Simulation summary

## hexagonal niobium disilicide in P6₂22, #180, tungsten diffusion via vacancies, substitutional on the Nb site, paired with V_Nb
r2SCAN results
remark: not checked against measurements
impurity–vacancy binding energy (positive if attractive): 0.23 eV

## Si dangling bond back-bonded to two Si and one O near the HfO₂/Si(001) interface, 0.4 Å into the Si from interface 1, the upper (001) face of Si against HfO2, total charge 0, reaction: Si-H + H2O → Si-OH + H2
r2SCAN + harmonic transition-state theory results
remark: one path at one site in one model; more than one step, with one saddle converged; only H's modes are counted, with one too many at the saddle; no tunnelling; not checked against measurements
kr,H/kr,D at 125 °C: 1.5
kr,H/kr,D at 400 °C: 1.5

## amorphous Ga-Zn oxide (Ga:Zn = 1:2), O atom (bonded to 1 Ga and 3 Zn; 3.32 Å from the defect) at interstitial H (charge -1; as H on metal; nearest metals Ga at 1.6 Å, Ga at 2.4 Å, Zn at 3.0 Å, Zn at 3.2 Å and Zn at 3.3 Å)
r2SCAN results
remark: not checked against measurements; a learned potential made the glass; usually not the lowest form at this charge; includes a lasting rearrangement of the glass; without the cell's charged background, about 0.2 eV higher per unit of positive charge; with the core hole its sign may differ
initial-state O 1s core-level shift (CLS) from the mean O binding energy in the defect-free film: 0.70 eV
initial-state O 1s core-level shift (CLS) from the same atom's binding energy in the pristine structure: -0.19 eV

## polar orthorhombic (Pca21) HfO₂ with Y on 12.5% of the cation sites and compensating vacancies on 3.12% of the O sites, single-domain (111) epitaxial film at -2% in-plane biaxial strain, single Hf₂₈Y₄O₆₂ SQS, 1 ∥ long axis, 3 ∥ polarization defined relative to the fluorite phase
r2SCAN+rVV10 results
remark: not checked against measurements
piezoelectric charge constant d33,f of a clamped film, perpendicular to the film plane: -2.13 pm/V